DFT results

Task: estimate the r²SCAN+rVV10 result for tetragonal La7SiBi2N2 (I4/mmm, no. 139).
Answer: field gradient Vzz (N) 0.12 ×10²¹ V/m², field gradient's asymmetry (N) 0.00, quadrupole coupling size (N) 0.057 MHz and highest NQR line (N) 0.043 MHz

Q: What does DFT-r2SCAN give for tetragonal La2MgRh3Ga4 (P-4m2, no. 115)?
A: The field gradient Vzz (La) is 5.10 ×10²¹ V/m², the field gradient's asymmetry (La) is 0.01, the quadrupole coupling size (La) is 25.4 MHz, the highest NQR line (La) is 5.45 MHz, the field gradient Vzz (Mg) is 0.20 ×10²¹ V/m² and the field gradient's asymmetry (Mg) is 0.00.

Task: estimate the DFT-r2SCAN result for monoclinic IrZn4Ga (C2/c, no. 15).
Answer: plasma frequency 2.73 eV, rms Fermi velocity 5.21 ×10⁵ m/s, resistivity times mean free path 37.0 ×10⁻¹⁶ Ω m², lowest plasma frequency 2.44 eV, highest plasma frequency 3.00 eV and resistivity times mean free path along best axis 34.3 ×10⁻¹⁶ Ω m²

Q: What does DFT-r2SCAN give for Hf2Mn3Ge (P63/mmc)?
A: The states at the Fermi level is 0.47 per eV per atom.